Task: estimate the r²SCAN+rVV10 result for C14H14CoN8O2 (space group P21/c).
Answer: effective electron mass in the b direction 4.2 mₑ, effective mass m_n* for electrons 3° away from the c axis 5.8 mₑ and m_e* (3° from a*) 8.3 mₑ